First-principles data

Ti5Au2Al in I4/mmm, tetragonal
functional: r2SCAN
Fermi-level DOS projected onto Ti 3d orbitals (per eV per Ti atom): 0.63
Fermi-level DOS projected onto Au 5d orbitals (per eV per Au atom): 0.081
Fermi-level DOS projected onto Al 3p orbitals (per eV per Al atom): 0.092

Sr2GeTeSe5 in Cmc21, orthorhombic
functional: r2SCAN+rVV10
Fermi-level DOS projected onto Sr 4d orbitals (per eV per Sr atom): 0.024
Fermi-level DOS projected onto Ge 4s orbitals (per eV per Ge atom): 0.099
Fermi-level DOS projected onto Ge 4p orbitals (per eV per Ge atom): 0.095
Fermi-level DOS projected onto Te 5s orbitals (per eV per Te atom): 0.008
Fermi-level DOS projected onto Te 5p orbitals (per eV per Te atom): 0.23
Fermi-level DOS projected onto Se 4p orbitals (per eV per Se atom): 0.080

TaNiB in P21/m
functional: r2SCAN
Fermi-level DOS projected onto Ta 5d orbitals (per eV per Ta atom): 0.43
Fermi-level DOS projected onto Ni 3d orbitals (per eV per Ni atom): 0.32
Fermi-level DOS projected onto B 2p orbitals (per eV per B atom): 0.13

Zr3NiRh2Zn3 in P-62m, hexagonal
functional: r2SCAN
Fermi-level DOS projected onto Zr 4d orbitals (per eV per Zr atom): 1.04
Fermi-level DOS projected onto Ni 3d orbitals (per eV per Ni atom): 0.40
Fermi-level DOS projected onto Rh 4d orbitals (per eV per Rh atom): 0.32
Fermi-level DOS projected onto Zn 3d orbitals (per eV per Zn atom): 0.012

V5Si in Cmmm, orthorhombic
functional: r2SCAN
Fermi-level DOS projected onto V 3d orbitals (per eV per V atom): 0.81
Fermi-level DOS projected onto Si 3p orbitals (per eV per Si atom): 0.13

Mg2CoRuSb2 in Ibam
functional: r2SCAN
Fermi-level DOS projected onto Co 3d orbitals (per eV per Co atom): 0.71
Fermi-level DOS projected onto Ru 4d orbitals (per eV per Ru atom): 0.85
Fermi-level DOS projected onto Sb 5s orbitals (per eV per Sb atom): 0.027
Fermi-level DOS projected onto Sb 5p orbitals (per eV per Sb atom): 0.47

Sr2CaBiO6 in R-3, rhombohedral
functional: r2SCAN
Fermi-level DOS projected onto Sr 4d orbitals (per eV per Sr atom): 0.070
Fermi-level DOS projected onto Ca 3d orbitals (per eV per Ca atom): 0.039
Fermi-level DOS projected onto Bi 6s orbitals (per eV per Bi atom): 0.001
Fermi-level DOS projected onto Bi 6p orbitals (per eV per Bi atom): 0.008
Fermi-level DOS projected onto O 2p orbitals (per eV per O atom): 1.02

Zr5Zn4In in P4/mmm, tetragonal
functional: r2SCAN
Fermi-level DOS projected onto Zr 4d orbitals (per eV per Zr atom): 0.67
Fermi-level DOS projected onto Zn 3d orbitals (per eV per Zn atom): 0.008
Fermi-level DOS projected onto In 5s orbitals (per eV per In atom): 0.032
Fermi-level DOS projected onto In 5p orbitals (per eV per In atom): 0.087

Th3Tl5 in Cmcm, orthorhombic
functional: r2SCAN
Fermi-level DOS projected onto Th 6d orbitals (per eV per Th atom): 0.64
Fermi-level DOS projected onto Th 5f orbitals (per eV per Th atom): 0.26
Fermi-level DOS projected onto Tl 6s orbitals (per eV per Tl atom): 0.028
Fermi-level DOS projected onto Tl 6p orbitals (per eV per Tl atom): 0.24

RhIn3 in P42/mnm, tetragonal
functional: r2SCAN
Fermi-level DOS projected onto Rh 4d orbitals (per eV per Rh atom): 0.23
Fermi-level DOS projected onto In 5s orbitals (per eV per In atom): 0.027
Fermi-level DOS projected onto In 5p orbitals (per eV per In atom): 0.15

AgZnGa2 in Pmna, orthorhombic
functional: r2SCAN
Fermi-level DOS projected onto Ag 4d orbitals (per eV per Ag atom): 0.053
Fermi-level DOS projected onto Zn 3d orbitals (per eV per Zn atom): 0.009
Fermi-level DOS projected onto Ga 4s orbitals (per eV per Ga atom): 0.10
Fermi-level DOS projected onto Ga 4p orbitals (per eV per Ga atom): 0.28

La2Ni8Sb in Amm2
functional: r2SCAN
Fermi-level DOS projected onto La 5d orbitals (per eV per La atom): 0.34
Fermi-level DOS projected onto La 4f orbitals (per eV per La atom): 0.045
Fermi-level DOS projected onto Ni 3d orbitals (per eV per Ni atom): 0.73
Fermi-level DOS projected onto Sb 5s orbitals (per eV per Sb atom): 0.033
Fermi-level DOS projected onto Sb 5p orbitals (per eV per Sb atom): 0.35

MnPd3Pt4 in C2/m, monoclinic
functional: r2SCAN
Fermi-level DOS projected onto Mn 3d orbitals (per eV per Mn atom): 0.18
Fermi-level DOS projected onto Pd 4d orbitals (per eV per Pd atom): 1.58
Fermi-level DOS projected onto Pt 5d orbitals (per eV per Pt atom): 1.35

Sc2TiMnSi2 in P-4m2, tetragonal
functional: r2SCAN
Fermi-level DOS projected onto Sc 3d orbitals (per eV per Sc atom): 0.67
Fermi-level DOS projected onto Ti 3d orbitals (per eV per Ti atom): 0.75
Fermi-level DOS projected onto Mn 3d orbitals (per eV per Mn atom): 0.55
Fermi-level DOS projected onto Si 3p orbitals (per eV per Si atom): 0.12

Sr2Sc2Bi2P in I4/mmm, tetragonal
functional: r2SCAN+rVV10
Fermi-level DOS projected onto Sr 4d orbitals (per eV per Sr atom): 0.56
Fermi-level DOS projected onto Sc 3d orbitals (per eV per Sc atom): 1.57
Fermi-level DOS projected onto Bi 6s orbitals (per eV per Bi atom): 0.013
Fermi-level DOS projected onto Bi 6p orbitals (per eV per Bi atom): 0.064
Fermi-level DOS projected onto P 3p orbitals (per eV per P atom): 0.077

La3Cu2Ga in Cmmm, orthorhombic
functional: r2SCAN
Fermi-level DOS projected onto La 5d orbitals (per eV per La atom): 1.15
Fermi-level DOS projected onto La 4f orbitals (per eV per La atom): 0.11
Fermi-level DOS projected onto Cu 3d orbitals (per eV per Cu atom): 0.16
Fermi-level DOS projected onto Ga 4s orbitals (per eV per Ga atom): 0.037
Fermi-level DOS projected onto Ga 4p orbitals (per eV per Ga atom): 0.42

ScRu3C in Pm-3m, cubic
functional: r2SCAN
Fermi-level DOS projected onto Sc 3d orbitals (per eV per Sc atom): 0.28
Fermi-level DOS projected onto Ru 4d orbitals (per eV per Ru atom): 0.56
Fermi-level DOS projected onto C 2p orbitals (per eV per C atom): 0.041

ScIr2Zn in P4/mmm
functional: r2SCAN
Fermi-level DOS projected onto Sc 3d orbitals (per eV per Sc atom): 0.18
Fermi-level DOS projected onto Ir 5d orbitals (per eV per Ir atom): 0.30
Fermi-level DOS projected onto Zn 3d orbitals (per eV per Zn atom): 0.015

Sr5In4 in C2/m, monoclinic
functional: r2SCAN
Fermi-level DOS projected onto Sr 4d orbitals (per eV per Sr atom): 0.52
Fermi-level DOS projected onto In 5s orbitals (per eV per In atom): 0.016
Fermi-level DOS projected onto In 5p orbitals (per eV per In atom): 0.87

UNpMnFe in F-43m, cubic
functional: r2SCAN
Fermi-level DOS projected onto U 6d orbitals (per eV per U atom): 0.21
Fermi-level DOS projected onto U 5f orbitals (per eV per U atom): 1.20
Fermi-level DOS projected onto Np 6d orbitals (per eV per Np atom): 0.059
Fermi-level DOS projected onto Np 5f orbitals (per eV per Np atom): 1.12
Fermi-level DOS projected onto Mn 3d orbitals (per eV per Mn atom): 0.65
Fermi-level DOS projected onto Fe 3d orbitals (per eV per Fe atom): 0.88

MgCu5Ga7 in Imm2, orthorhombic
functional: r2SCAN
Fermi-level DOS projected onto Cu 3d orbitals (per eV per Cu atom): 0.088
Fermi-level DOS projected onto Ga 4s orbitals (per eV per Ga atom): 0.089
Fermi-level DOS projected onto Ga 4p orbitals (per eV per Ga atom): 0.25

CaAg3Al3 in P21/m, monoclinic
functional: r2SCAN
Fermi-level DOS projected onto Ca 3d orbitals (per eV per Ca atom): 0.37
Fermi-level DOS projected onto Ag 4d orbitals (per eV per Ag atom): 0.046
Fermi-level DOS projected onto Al 3p orbitals (per eV per Al atom): 0.34

Nb2Mn in I4/mmm, tetragonal
functional: r2SCAN
Fermi-level DOS projected onto Nb 4d orbitals (per eV per Nb atom): 0.40
Fermi-level DOS projected onto Mn 3d orbitals (per eV per Mn atom): 0.38

IrNb3Te6 in P6322, hexagonal
functional: r2SCAN
Fermi-level DOS projected onto Ir 5d orbitals (per eV per Ir atom): 0.84
Fermi-level DOS projected onto Nb 4d orbitals (per eV per Nb atom): 0.88
Fermi-level DOS projected onto Te 5s orbitals (per eV per Te atom): 0.037
Fermi-level DOS projected onto Te 5p orbitals (per eV per Te atom): 0.19